Calculated properties

Crystal & Space group & Case & Theory & Volume per atom [Å³/atom] \\
\hline
Cu2AuGaSe4 & I-42m & -2% biaxial strain in the (100) plane & r2SCAN meta-GGA & 22.0 \\